Simulation summary

Within HSE06, a Mo-for-Al substitution in AlN (charge -1, spin 2, about C1 symmetry, nucleus: N with 3 Al at 1.86 Å and 1 Mo at 2.12 Å, 2.12 Å from the atom with the most spin) is found to have a smallest-magnitude principal value of the ¹⁴N hyperfine tensor of -0.86 MHz, a principal component of A(¹⁴N) with the second-largest magnitude of -0.94 MHz, a ¹⁴N HFC tensor principal value of greatest magnitude of -3.21 MHz and a core-polarization contribution to the ¹⁴N isotropic hyperfine coupling constant of -0.48 MHz.